Q: What does r2SCAN give for SrNi₃ in P6₃/mmc, no. 194?
A: The shear modulus is 36 GPa and the E-modulus is 94 GPa.